Al1 Au1 Te2(101) surface (I-42d) / r2SCAN+rVV10 / surface energy γ: 0.3 J/m2
ordered Mg0.5Cd0.5Se(113) surface (P-4m2) / r2SCAN / surface energy γ: 0.6 J/m2